Computed values

## RhAg₃Zn₄ [P4/mmm]
PET-MAD-S 1.6 (machine-learned potential) results
atomic volume: 15 Å³ per atom

## TiCoSi [P4/nmm]
HSE06 results
mean density of states in a window of roughly ±0.4 eV centred on EF: 0.476 states/eV per atom